Relaxed structures from a DFT study of V on Au's site at the 1/2⟨110⟩ 60° dislocation in Au (Fm-3m)

They can include metastable forms and reference structures, such as a clean host or a free molecule. Learned potentials proposed many of the starting structures, and made any amorphous part.

The defect in the dipole's cell (Au629V, net moment 2.7 μB), relaxed in PBEsol with the first 426 atoms held:
630
Lattice="43.9403 0 -0.7218 1.2405 28.2963 0.7132 0 0 8.6613" pbc="T T T"
Au 30.898 0.944 -0.379
Au 36.045 0.956 -0.277
Au 27.482 3.318 -0.309
Au 32.586 3.256 -0.284
Au 22.343 3.484 -0.265
Au 42.462 10.467 -0.264
Au 44.093 12.923 -0.321
Au 37.706 3.279 -0.156
Au 29.203 5.614 -0.243
Au 34.266 5.583 -0.192
Au 24.117 5.735 -0.234
Au 30.933 7.942 -0.177
Au 25.957 8.037 -0.189
Au 40.888 8.031 -0.162
Au 37.557 10.347 -0.157
Au 39.202 12.779 -0.186
Au 40.848 15.215 -0.201
Au 42.473 17.647 -0.219
Au 41.219 1.049 -0.068
Au 39.33 5.637 -0.109
Au 35.922 7.942 -0.146
Au 32.637 10.303 -0.128
Au 27.719 10.375 -0.126
Au 29.42 12.727 -0.066
Au 34.316 12.698 -0.105
Au 35.974 15.122 -0.09
Au 37.597 17.567 -0.061
Au 42.842 3.41 -0.025
Au 31.095 15.093 -0.016
Au 32.749 17.485 0.031
Au 39.181 20.022 -0.03
Au 34.386 19.933 0.081
Au 32.21 22.332 0.143
Au 37.485 22.38 0.122
Au 33.931 24.628 0.185
Au 3.418 10.666 0.269
Au 39.146 24.696 0.317
Au 30.442 26.945 0.264
Au 35.608 26.94 0.29
Au 1.867 8.208 0.388
Au 1.799 15.387 0.369
Au 40.818 26.998 0.543
Au 42.774 22.468 0.58
Au 0.494 5.775 0.713
Au 44.384 24.811 0.692
Au 2.457 1.239 0.805
Au 4.097 3.591 0.917
Au 33.466 0.942 1.093
Au 28.332 0.979 1.065
Au 7.662 1.351 1.085
Au 30.035 3.273 1.136
Au 35.143 3.259 1.212
Au 24.919 3.391 1.15
Au 19.751 3.582 1.217
Au 31.735 5.588 1.218
Au 26.666 5.664 1.198
Au 21.545 5.822 1.233
Au 5.761 5.899 1.224
Au 43.357 8.107 1.224
Au 40.011 10.398 1.245
Au 41.647 12.837 1.196
Au 43.294 15.285 1.17
Au 38.634 0.983 1.28
Au 9.334 3.659 1.262
Au 14.542 3.7 1.284
Au 36.798 5.597 1.295
Au 16.305 5.97 1.303
Au 33.429 7.931 1.283
Au 28.44 7.978 1.257
Au 38.409 7.977 1.301
Au 23.492 8.119 1.263
Au 18.646 8.322 1.307
Au 30.175 10.324 1.317
Au 35.1 10.313 1.308
Au 36.76 12.731 1.304
Au 38.409 15.168 1.304
Au 40.026 17.601 1.315
Au 41.597 20.023 1.274
Au 43.805 1.14 1.448
Au 40.27 3.332 1.357
Au 41.872 5.698 1.374
Au 11.007 5.981 1.366
Au 9.122 8.33 1.445
Au 13.89 8.419 1.369
Au 31.869 12.694 1.362
Au 33.537 15.089 1.395
Au 35.174 17.517 1.433
Au 10.721 10.801 1.496
Au 36.775 19.988 1.486
Au 4.005 22.616 1.545
Au 2.067 27.171 1.468
Au 5.866 10.718 1.619
Au 7.485 13.149 1.627
Au 9.132 15.587 1.625
Au 32.012 19.907 1.557
Au 7.477 20.34 1.625
Au 34.857 22.341 1.558
Au 31.326 24.63 1.641
Au 5.604 24.982 1.56
Au 7.237 27.334 1.633
Au 4.296 8.295 1.67
Au 4.246 15.476 1.737
Au 5.88 17.917 1.686
Au 2.531 20.204 1.712
Au 40.108 22.419 1.679
Au 36.535 24.66 1.654
Au 33.023 26.926 1.703
Au 0.971 10.565 1.813
Au 2.598 13.026 1.765
Au 0.98 17.745 1.847
Au 38.207 26.967 1.826
Au 41.772 24.726 1.986
Au 43.414 27.073 2.108
Au 1.488 3.501 2.22
Au 3.093 5.848 2.314
Au 5.052 1.319 2.366
Au 30.898 0.944 2.508
Au 36.045 0.956 2.61
Au 10.262 1.38 2.627
Au 27.482 3.318 2.578
Au 32.586 3.256 2.603
Au 22.343 3.484 2.622
Au 6.723 3.623 2.591
Au 29.203 5.614 2.644
Au 42.462 10.467 2.623
Au 44.093 12.923 2.566
Au 44.024 20.101 2.555
Au 37.706 3.279 2.731
Au 11.938 3.695 2.737
Au 17.148 3.66 2.698
Au 34.266 5.583 2.695
Au 24.117 5.735 2.653
Au 18.942 5.908 2.709
Au 30.933 7.942 2.711
Au 35.922 7.942 2.741
Au 25.957 8.037 2.698
Au 40.888 8.031 2.725
Au 21.054 8.219 2.725
Au 37.557 10.347 2.73
Au 39.202 12.779 2.701
Au 40.848 15.215 2.687
Au 42.473 17.647 2.668
Au 41.219 1.049 2.819
Au 39.33 5.637 2.779
Au 8.383 5.939 2.796
Au 13.651 5.997 2.784
Au 11.514 8.386 2.846
Au 16.263 8.397 2.781
Au 32.637 10.303 2.759
Au 27.719 10.375 2.761
Au 29.42 12.727 2.821
Au 34.316 12.698 2.782
Au 35.974 15.122 2.797
Au 37.597 17.567 2.826
Au 42.842 3.41 2.863
Au 13.146 10.839 2.897
Au 31.095 15.093 2.871
Au 32.749 17.485 2.918
Au 39.181 20.022 2.857
Au 1.439 22.538 2.922
Au 3.031 24.902 2.941
Au 6.713 8.3 2.967
Au 8.297 10.752 2.992
Au 9.92 13.196 3.019
Au 34.386 19.933 2.969
Au 32.21 22.332 3.03
Au 37.485 22.38 3.009
Au 6.548 22.679 3.028
Au 4.653 27.264 2.984
Au 5.044 13.1 3.134
Au 6.69 15.538 3.118
Au 8.333 17.971 3.086
Au 4.998 20.283 3.091
Au 33.931 24.628 3.072
Au 8.168 25.039 3.072
Au 3.418 10.666 3.156
Au 3.428 17.845 3.199
Au 39.146 24.696 3.204
Au 30.442 26.945 3.151
Au 35.608 26.94 3.177
Au 9.827 27.364 3.191
Au 1.867 8.208 3.275
Au 1.799 15.387 3.256
Au 40.818 26.998 3.43
Au 42.774 22.468 3.467
Au 0.494 5.775 3.6
Au 44.384 24.811 3.579
Au 2.457 1.239 3.692
Au 4.097 3.591 3.804
Au 33.466 0.942 3.98
Au 28.332 0.979 3.952
Au 7.662 1.351 3.972
Au 30.035 3.273 4.023
Au 24.919 3.391 4.037
Au 35.143 3.259 4.099
Au 19.751 3.582 4.104
Au 9.334 3.659 4.149
Au 31.735 5.588 4.105
Au 26.666 5.664 4.085
Au 21.545 5.822 4.12
Au 5.761 5.899 4.111
Au 28.44 7.978 4.144
Au 43.357 8.107 4.111
Au 40.011 10.398 4.132
Au 41.647 12.837 4.083
Au 43.294 15.285 4.057
Au 38.634 0.983 4.167
Au 40.27 3.332 4.244
Au 14.542 3.7 4.171
Au 36.798 5.597 4.182
Au 16.305 5.97 4.191
Au 33.429 7.931 4.17
Au 38.409 7.977 4.188
Au 23.492 8.119 4.15
Au 18.646 8.322 4.194
Au 30.175 10.324 4.204
Au 35.1 10.313 4.195
Au 31.869 12.694 4.249
Au 36.76 12.731 4.191
Au 38.409 15.168 4.191
Au 40.026 17.601 4.202
Au 41.597 20.023 4.161
Au 43.805 1.14 4.335
Au 41.872 5.698 4.261
Au 11.007 5.981 4.253
Au 9.122 8.33 4.332
Au 13.89 8.419 4.257
Au 33.537 15.089 4.282
Au 35.174 17.517 4.32
Au 10.721 10.801 4.383
Au 32.012 19.907 4.444
Au 36.775 19.988 4.373
Au 34.857 22.341 4.445
Au 4.005 22.616 4.433
Au 5.604 24.982 4.447
Au 2.067 27.171 4.355
Au 5.866 10.718 4.506
Au 7.485 13.149 4.514
Au 9.132 15.587 4.512
Au 7.477 20.34 4.512
Au 31.326 24.63 4.528
Au 36.535 24.66 4.541
Au 7.237 27.334 4.52
Au 4.296 8.295 4.557
Au 4.246 15.476 4.624
Au 5.88 17.917 4.573
Au 2.531 20.204 4.599
Au 40.108 22.419 4.566
Au 33.023 26.926 4.59
Au 0.971 10.565 4.7
Au 2.598 13.026 4.652
Au 0.98 17.745 4.734
Au 38.207 26.968 4.713
Au 41.772 24.726 4.873
Au 43.414 27.073 4.996
Au 1.488 3.501 5.107
Au 3.093 5.848 5.201
Au 5.052 1.319 5.253
Au 30.898 0.944 5.395
Au 44.024 20.101 5.442
Au 36.045 0.956 5.497
Au 10.262 1.38 5.514
Au 27.482 3.318 5.465
Au 32.586 3.256 5.49
Au 22.343 3.484 5.51
Au 6.723 3.623 5.478
Au 29.203 5.614 5.531
Au 24.117 5.735 5.54
Au 42.462 10.467 5.51
Au 44.093 12.923 5.453
Au 37.706 3.279 5.618
Au 11.938 3.695 5.624
Au 17.148 3.66 5.586
Au 34.266 5.583 5.582
Au 18.942 5.908 5.596
Au 30.933 7.942 5.598
Au 35.922 7.942 5.628
Au 25.957 8.037 5.586
Au 40.888 8.031 5.612
Au 21.054 8.219 5.612
Au 32.637 10.303 5.647
Au 37.557 10.347 5.617
Au 27.719 10.375 5.648
Au 39.202 12.779 5.588
Au 40.848 15.215 5.574
Au 42.473 17.647 5.555
Au 41.219 1.049 5.706
Au 39.33 5.637 5.666
Au 8.383 5.94 5.683
Au 13.651 5.997 5.671
Au 11.514 8.386 5.733
Au 16.263 8.397 5.668
Au 29.42 12.727 5.709
Au 34.316 12.698 5.669
Au 35.974 15.122 5.685
Au 37.597 17.567 5.713
Au 39.181 20.022 5.744
Au 42.842 3.41 5.75
Au 13.145 10.839 5.784
Au 31.095 15.093 5.758
Au 32.749 17.485 5.805
Au 1.439 22.538 5.809
Au 3.031 24.902 5.828
Au 6.713 8.3 5.855
Au 8.297 10.752 5.879
Au 9.92 13.196 5.906
Au 34.386 19.933 5.856
Au 32.21 22.332 5.917
Au 37.485 22.38 5.896
Au 6.548 22.679 5.916
Au 4.653 27.264 5.871
Au 3.418 10.666 6.043
Au 5.044 13.1 6.021
Au 6.69 15.538 6.005
Au 8.333 17.971 5.973
Au 4.998 20.283 5.978
Au 33.931 24.628 5.959
Au 8.168 25.039 5.959
Au 30.442 26.945 6.038
Au 1.799 15.387 6.143
Au 3.428 17.845 6.086
Au 39.146 24.696 6.091
Au 35.608 26.94 6.064
Au 9.827 27.364 6.078
Au 1.867 8.208 6.162
Au 40.818 26.998 6.317
Au 42.774 22.468 6.354
Au 0.494 5.775 6.487
Au 44.384 24.811 6.466
Au 2.457 1.239 6.579
Au 4.097 3.591 6.692
Au 28.332 0.979 6.839
Au 33.466 0.942 6.867
Au 7.662 1.351 6.859
Au 30.035 3.273 6.91
Au 24.919 3.391 6.925
Au 43.294 15.285 6.944
Au 35.143 3.259 6.987
Au 19.751 3.582 6.991
Au 9.334 3.659 7.037
Au 31.735 5.588 6.992
Au 26.666 5.664 6.973
Au 21.545 5.822 7.007
Au 5.761 5.899 6.998
Au 28.44 7.978 7.031
Au 23.492 8.119 7.038
Au 43.357 8.107 6.999
Au 40.011 10.398 7.019
Au 41.647 12.837 6.971
Au 41.597 20.023 7.048
Au 38.634 0.983 7.053
Au 40.27 3.332 7.131
Au 14.542 3.7 7.058
Au 36.798 5.597 7.069
Au 41.872 5.698 7.149
Au 11.007 5.981 7.14
Au 16.305 5.97 7.078
Au 33.429 7.931 7.057
Au 38.409 7.977 7.075
Au 18.646 8.322 7.081
Au 13.89 8.419 7.144
Au 30.175 10.324 7.091
Au 35.1 10.313 7.083
Au 31.869 12.694 7.136
Au 36.76 12.731 7.079
Au 38.409 15.168 7.079
Au 40.026 17.601 7.09
Au 43.805 1.14 7.223
Au 9.122 8.33 7.219
Au 33.537 15.089 7.17
Au 35.174 17.517 7.208
Au 2.067 27.171 7.242
Au 10.721 10.801 7.27
Au 32.012 19.907 7.332
Au 36.775 19.988 7.26
Au 34.857 22.341 7.333
Au 4.005 22.616 7.32
Au 5.604 24.982 7.334
Au 4.296 8.295 7.444
Au 5.866 10.718 7.393
Au 7.485 13.149 7.402
Au 9.132 15.587 7.399
Au 7.477 20.34 7.399
Au 31.326 24.63 7.415
Au 36.535 24.66 7.429
Au 7.237 27.334 7.407
Au 2.598 13.026 7.539
Au 4.246 15.476 7.511
Au 5.88 17.917 7.461
Au 2.531 20.204 7.486
Au 40.108 22.419 7.454
Au 33.023 26.926 7.478
Au 0.971 10.565 7.586
Au 0.98 17.745 7.621
Au 38.207 26.967 7.601
Au 41.772 24.726 7.76
Au 43.414 27.073 7.883
Au 1.488 3.502 7.994
Au 5.052 1.319 8.14
Au 3.093 5.848 8.088
Au 44.024 20.101 8.33
Au 10.262 1.38 8.401
Au 6.723 3.623 8.365
Au 11.938 3.695 8.511
Au 17.148 3.66 8.472
Au 18.942 5.908 8.483
Au 21.054 8.219 8.499
Au 8.383 5.939 8.569
Au 13.651 5.997 8.558
Au 11.514 8.386 8.62
Au 16.263 8.397 8.555
Au 6.713 8.3 8.741
Au 13.146 10.839 8.671
Au 1.439 22.538 8.695
Au 3.031 24.902 8.715
Au 8.297 10.752 8.766
Au 9.92 13.196 8.793
Au 6.548 22.679 8.802
Au 8.168 25.039 8.846
Au 4.653 27.264 8.757
Au 5.044 13.1 8.908
Au 6.69 15.538 8.892
Au 8.333 17.971 8.86
Au 4.998 20.283 8.865
Au 3.428 17.845 8.973
Au 9.827 27.364 8.965
Au 25.762 1.049 -0.359
Au 20.597 1.245 -0.286
Au 24.539 12.894 -0.035
Au 26.214 15.232 0.036
Au 21.35 15.464 0.077
Au 27.897 17.573 0.1
Au 23.064 17.778 0.146
Au 29.634 19.94 0.146
Au 24.827 20.126 0.203
V 19.928 20.292 0.222
Au 26.918 22.434 0.22
Au 28.716 24.678 0.229
Au 21.718 22.57 0.269
Au 23.516 24.851 0.304
Au 25.27 27.097 0.326
Au 20.11 27.289 0.396
Au 23.181 1.142 1.118
Au 18.012 1.334 1.193
Au 12.849 1.399 1.218
Au 25.275 10.454 1.324
Au 20.419 10.672 1.359
Au 15.574 10.833 1.417
Au 26.976 12.797 1.393
Au 22.107 13.009 1.427
Au 12.357 13.235 1.533
Au 17.242 13.203 1.471
Au 28.652 15.143 1.456
Au 23.783 15.339 1.504
Au 18.919 15.562 1.533
Au 30.321 17.503 1.511
Au 14.025 15.638 1.564
Au 25.478 17.678 1.573
Au 20.615 17.928 1.59
Au 10.791 18.009 1.618
Au 15.723 18.014 1.605
Au 27.245 20.023 1.621
Au 22.36 20.216 1.644
Au 12.461 20.394 1.638
Au 17.481 20.359 1.641
Au 29.554 22.366 1.625
Au 9.081 22.723 1.625
Au 24.313 22.516 1.691
Au 19.222 22.63 1.694
Au 14.144 22.738 1.704
Au 26.111 24.759 1.71
Au 10.733 25.063 1.705
Au 27.856 27.005 1.733
Au 20.949 24.939 1.771
Au 15.844 25.057 1.785
Au 22.684 27.196 1.807
Au 12.408 27.381 1.825
Au 17.544 27.351 1.857
Au 25.762 1.048 2.529
Au 20.598 1.245 2.601
Au 15.43 1.389 2.657
Au 22.842 10.557 2.78
Au 17.998 10.772 2.828
Au 24.54 12.894 2.852
Au 19.677 13.121 2.892
Au 14.799 13.239 2.942
Au 26.215 15.231 2.924
Au 21.352 15.459 2.964
Au 11.576 15.625 3.033
Au 16.472 15.609 2.991
Au 27.897 17.573 2.988
Au 23.047 17.794 3.033
Au 29.638 19.941 3.031
Au 13.255 18.025 3.051
Au 18.168 17.957 3.059
Au 24.832 20.125 3.089
Au 19.931 20.295 3.075
Au 9.962 20.378 3.067
Au 14.96 20.389 3.096
Au 26.92 22.434 3.106
Au 11.615 22.74 3.112
Au 28.717 24.678 3.116
Au 21.767 22.609 3.164
Au 16.685 22.713 3.158
Au 23.528 24.86 3.19
Au 18.397 25.01 3.227
Au 13.291 25.069 3.203
Au 25.271 27.099 3.213
Au 20.109 27.29 3.281
Au 14.978 27.382 3.3
Au 23.182 1.144 4.006
Au 18.013 1.332 4.08
Au 12.849 1.4 4.104
Au 25.274 10.455 4.211
Au 20.419 10.671 4.245
Au 15.572 10.832 4.304
Au 26.977 12.796 4.28
Au 22.109 13.003 4.316
Au 28.653 15.142 4.343
Au 12.357 13.235 4.42
Au 17.24 13.197 4.36
Au 23.781 15.345 4.388
Au 18.919 15.544 4.423
Au 30.323 17.504 4.398
Au 14.024 15.635 4.452
Au 25.472 17.681 4.457
Au 20.616 17.898 4.493
Au 10.792 18.009 4.505
Au 15.712 18.012 4.495
Au 27.255 20.023 4.507
Au 12.452 20.394 4.525
Au 17.457 20.357 4.547
Au 29.556 22.365 4.512
Au 9.081 22.722 4.512
Au 22.388 20.223 4.55
Au 24.331 22.518 4.581
Au 14.151 22.738 4.588
Au 19.219 22.663 4.603
Au 26.118 24.763 4.598
Au 10.732 25.063 4.591
Au 27.858 27.006 4.62
Au 20.95 24.952 4.66
Au 15.847 25.054 4.67
Au 22.687 27.2 4.695
Au 12.408 27.382 4.712
Au 17.54 27.36 4.743
Au 25.762 1.049 5.416
Au 20.597 1.245 5.489
Au 15.43 1.387 5.548
Au 22.843 10.554 5.669
Au 17.997 10.771 5.716
Au 24.539 12.896 5.739
Au 19.677 13.117 5.781
Au 14.799 13.239 5.831
Au 26.215 15.232 5.809
Au 21.351 15.462 5.853
Au 11.577 15.625 5.92
Au 16.472 15.61 5.88
Au 27.897 17.574 5.872
Au 23.046 17.796 5.925
Au 13.255 18.025 5.941
Au 18.169 17.959 5.931
Au 29.638 19.941 5.923
Au 24.833 20.126 5.977
Au 19.929 20.307 6.029
Au 9.962 20.378 5.958
Au 14.96 20.389 5.982
Au 26.921 22.434 5.994
Au 21.768 22.61 6.035
Au 11.615 22.741 5.998
Au 16.685 22.714 6.049
Au 28.718 24.678 6.004
Au 23.529 24.861 6.079
Au 18.396 25.012 6.115
Au 13.291 25.069 6.089
Au 25.271 27.098 6.101
Au 20.109 27.288 6.171
Au 14.977 27.384 6.185
Au 23.181 1.141 6.893
Au 18.013 1.332 6.967
Au 12.849 1.4 6.992
Au 25.275 10.455 7.098
Au 20.419 10.67 7.132
Au 15.573 10.832 7.191
Au 26.976 12.797 7.167
Au 22.107 13.01 7.201
Au 17.241 13.202 7.248
Au 28.652 15.143 7.229
Au 12.357 13.235 7.308
Au 23.783 15.341 7.274
Au 14.026 15.638 7.34
Au 18.918 15.56 7.313
Au 30.321 17.503 7.285
Au 25.478 17.678 7.341
Au 20.614 17.93 7.397
Au 10.791 18.009 7.392
Au 15.724 18.016 7.384
Au 27.245 20.023 7.395
Au 12.462 20.394 7.412
Au 29.554 22.366 7.4
Au 9.081 22.723 7.399
Au 22.363 20.223 7.457
Au 17.48 20.363 7.451
Au 24.315 22.517 7.472
Au 19.221 22.634 7.511
Au 14.146 22.738 7.473
Au 26.113 24.76 7.486
Au 20.948 24.938 7.549
Au 10.733 25.063 7.479
Au 27.856 27.005 7.507
Au 15.843 25.059 7.554
Au 22.684 27.196 7.584
Au 12.408 27.381 7.599
Au 17.544 27.35 7.631
Au 15.431 1.384 8.433
Au 22.842 10.558 8.555
Au 17.998 10.773 8.603
Au 19.677 13.12 8.667
Au 14.798 13.239 8.717
Au 11.577 15.625 8.807
Au 16.476 15.618 8.766
Au 13.255 18.025 8.826
Au 18.194 18.002 8.828
Au 9.966 20.379 8.843
Au 14.964 20.388 8.871
Au 11.614 22.741 8.885
Au 16.662 22.728 8.936
Au 18.398 25.006 9.002
Au 13.292 25.068 8.976
Au 14.977 27.383 9.073

The defect in the perfect supercell (Au242V, net moment 2.8 μB), relaxed in PBEsol with the first 39 atoms held:
243
Lattice="22.5026 0 1.4436 12.5015 21.2157 1.4436 0 0 8.6613" pbc="T T T"
Au 7.501 7.072 1.444
Au 9.168 9.429 1.444
Au 8.334 4.715 2.887
Au 10.001 7.072 2.887
Au 6.667 9.429 2.887
Au 11.668 9.429 2.887
Au 26.67 9.429 2.887
Au 18.336 11.787 2.887
Au 23.336 11.787 2.887
Au 20.002 14.144 2.887
Au 21.669 16.501 2.887
Au 7.501 7.072 4.331
Au 9.168 9.429 4.331
Au 20.836 11.787 4.331
Au 22.503 14.144 4.331
Au 8.334 4.715 5.774
Au 10.001 7.072 5.774
Au 6.667 9.429 5.774
Au 11.668 9.429 5.774
Au 26.67 9.429 5.774
Au 18.336 11.787 5.774
Au 23.336 11.787 5.774
Au 20.002 14.144 5.774
Au 21.669 16.501 5.774
Au 7.501 7.072 7.218
Au 9.168 9.429 7.218
Au 20.836 11.787 7.218
Au 22.503 14.144 7.218
Au 8.334 4.715 8.661
Au 10.001 7.072 8.661
Au 6.667 9.429 8.661
Au 11.668 9.429 8.661
Au 26.67 9.429 8.661
Au 18.336 11.787 8.661
Au 23.336 11.787 8.661
Au 20.002 14.144 8.661
Au 21.669 16.501 8.661
Au 20.836 11.787 10.105
Au 22.503 14.144 10.105
Au 2.493 0 1.444
Au 7.501 0 1.44
Au 12.507 0.001 1.444
Au 17.54 0 1.425
Au 19.183 2.32 1.425
Au 4.165 2.354 1.441
Au 9.167 2.357 1.444
Au 14.169 2.355 1.445
Au 5.833 4.712 1.443
Au 10.835 4.713 1.443
Au 15.837 4.713 1.446
Au 12.502 7.07 1.443
Au 17.504 7.066 1.443
Au 14.169 9.428 1.443
Au 10.835 11.789 1.443
Au 15.834 11.788 1.443
Au 12.499 14.152 1.444
Au 14.165 16.503 1.447
Au 5.006 0 2.888
Au 9.998 0 2.885
Au 15.009 0.001 2.887
Au 20.005 -0.001 2.852
Au 1.671 2.353 2.886
Au 6.664 2.356 2.887
Au 11.669 2.356 2.888
Au 16.678 2.35 2.881
Au 21.674 2.36 2.895
Au 3.333 4.712 2.886
Au 13.336 4.712 2.887
Au 18.338 4.707 2.887
Au 23.336 4.713 2.885
Au 5.001 7.07 2.887
Au 15.002 7.07 2.887
Au 20.002 7.068 2.885
Au 25.003 7.07 2.887
Au 16.669 9.43 2.885
Au 21.669 9.428 2.887
Au 8.335 11.788 2.887
Au 13.335 11.787 2.885
Au 28.337 11.788 2.887
Au 10.002 14.148 2.886
Au 15.001 14.146 2.888
Au 25.004 14.147 2.887
Au 30.005 14.148 2.886
Au 11.665 16.51 2.889
Au 16.666 16.504 2.889
Au 26.672 16.507 2.886
Au 31.671 16.513 2.885
Au 13.324 18.866 2.884
Au 18.334 18.86 2.889
Au 23.337 18.86 2.887
Au 28.348 18.866 2.884
Au 33.321 18.892 2.871
Au 2.492 -0.001 4.331
Au 7.503 0 4.333
Au 12.496 0 4.33
Au 17.513 0.001 4.329
Au 22.491 0 4.333
Au 19.173 2.347 4.329
Au 4.162 2.353 4.332
Au 9.166 2.357 4.33
Au 14.176 2.353 4.33
Au 5.833 4.712 4.33
Au 10.834 4.713 4.33
Au 15.84 4.708 4.329
Au 20.832 4.716 4.33
Au 12.502 7.07 4.33
Au 17.501 7.074 4.33
Au 22.503 7.071 4.331
Au 14.169 9.429 4.33
Au 19.169 9.427 4.331
Au 24.17 9.429 4.331
Au 10.834 11.789 4.33
Au 15.835 11.787 4.33
Au 25.837 11.788 4.33
Au 12.502 14.142 4.331
Au 17.501 14.146 4.331
Au 27.504 14.147 4.33
Au 14.163 16.508 4.332
Au 19.169 16.503 4.331
Au 24.17 16.504 4.331
Au 29.17 16.503 4.33
Au 15.826 18.863 4.331
Au 20.837 18.86 4.331
Au 25.841 18.862 4.329
Au 30.831 18.854 4.341
Au 4.995 -0.001 5.774
Au 10 0 5.777
Au 15.009 0 5.773
Au 19.999 0.002 5.809
Au 1.655 2.35 5.777
Au 16.679 2.35 5.777
Au 6.666 2.356 5.774
Au 11.669 2.356 5.772
Au 21.674 2.362 5.763
Au 3.331 4.709 5.774
Au 13.337 4.712 5.772
Au 18.338 4.706 5.772
Au 23.336 4.713 5.775
Au 5 7.069 5.774
Au 15.003 7.07 5.773
Au 20.002 7.068 5.775
Au 25.003 7.069 5.774
Au 16.669 9.429 5.776
Au 21.668 9.428 5.774
Au 8.334 11.788 5.775
Au 13.335 11.786 5.776
Au 28.337 11.787 5.774
Au 10.001 14.148 5.776
Au 15.001 14.146 5.774
Au 25.003 14.146 5.774
Au 30.003 14.145 5.774
Au 11.665 16.509 5.774
Au 16.667 16.504 5.774
Au 26.67 16.504 5.775
Au 31.674 16.5 5.775
Au 13.325 18.866 5.779
Au 18.334 18.86 5.773
Au 23.339 18.86 5.774
Au 28.332 18.863 5.775
Au 33.333 18.869 5.776
Au 2.487 -0.002 7.218
Au 7.496 0 7.219
Au 12.509 0.001 7.216
Au 17.537 0.004 7.236
Au 22.464 0 7.236
Au 19.184 2.324 7.234
Au 4.163 2.353 7.217
Au 9.168 2.357 7.217
Au 14.169 2.355 7.214
Au 5.832 4.712 7.218
Au 10.836 4.713 7.216
Au 15.838 4.713 7.214
Au 20.835 4.703 7.22
Au 12.502 7.07 7.217
Au 17.505 7.064 7.217
Au 22.501 7.067 7.218
Au 14.169 9.428 7.218
Au 19.169 9.427 7.218
Au 24.168 9.428 7.217
Au 10.834 11.788 7.218
Au 15.835 11.787 7.218
Au 25.836 11.787 7.218
Au 17.501 14.146 7.218
Au 27.503 14.145 7.218
Au 12.499 14.15 7.218
Au 14.166 16.503 7.215
Au 19.168 16.503 7.218
Au 24.17 16.504 7.218
Au 29.17 16.503 7.219
Au 15.834 18.861 7.216
Au 20.836 18.859 7.217
Au 25.838 18.862 7.22
Au 30.832 18.856 7.209
Au 4.993 0 8.662
Au 10.005 0.001 8.659
Au 15.015 0.002 8.661
V 20.002 0 8.661
Au 21.644 2.32 8.662
Au 1.658 2.35 8.658
Au 6.668 2.356 8.661
Au 11.668 2.356 8.661
Au 16.659 2.364 8.661
Au 3.33 4.709 8.66
Au 13.337 4.712 8.66
Au 18.34 4.7 8.661
Au 23.333 4.707 8.66
Au 5 7.069 8.661
Au 15.003 7.069 8.661
Au 20.003 7.067 8.661
Au 25.004 7.072 8.661
Au 16.67 9.426 8.661
Au 21.669 9.427 8.661
Au 8.335 11.788 8.661
Au 13.334 11.79 8.661
Au 28.338 11.79 8.661
Au 10 14.149 8.661
Au 15 14.146 8.661
Au 25.004 14.147 8.662
Au 30.006 14.15 8.662
Au 11.663 16.515 8.661
Au 16.666 16.504 8.662
Au 26.673 16.506 8.662
Au 31.671 16.515 8.665
Au 13.343 18.851 8.662
Au 18.335 18.86 8.662
Au 23.335 18.86 8.662
Au 28.345 18.866 8.664
Au 33.322 18.895 8.679
Au 20.834 4.701 10.101
Au 22.5 7.065 10.104
Au 19.169 9.428 10.104
Au 24.166 9.425 10.105
Au 25.834 11.783 10.104
Au 17.501 14.146 10.105
Au 27.502 14.142 10.105
Au 19.167 16.503 10.106
Au 24.171 16.504 10.105
Au 29.173 16.508 10.106
Au 15.834 18.861 10.108
Au 20.835 18.859 10.105
Au 25.84 18.863 10.105
Au 30.862 18.896 10.103
Au 34.968 21.212 11.53
